Calculated properties

clean In-adatom InN(000-1)-(2×2) surface, reaction AlCl3(g) → AlCl2* + Cl* (dissociative adsorption; AlCl2 goes to the N rest atom and Cl to the In adatom) at an adatom and the nearest rest atom (bare In and bare N), 1.30 nm² simulation cell / r2SCAN+rVV10 (remark: the saddle may be that of another motion) / q_B(reacting N, TS) -1.90 e / q_B(reacting In, TS) 1.56 e / q_B(reacting Al, TS) 2.41 e / q_B(reacting Cl, TS) -0.61 e